DFT results

compound, system, method, remark, energy relative to 0.833 rock-salt MgO + 0.167 wurtzite BeO [meV per formula unit]
(001) MgO/BeO superlattice in the rock-salt structure, "5 and 1 cation planes in turn, stress-free", DFT (PBEsol), not checked against measurements, 192.3
a (111) superlattice of rock-salt MgO and BeO, "5 and 1 cation planes in turn, stress-free", DFT (PBEsol), not checked against measurements, 143.1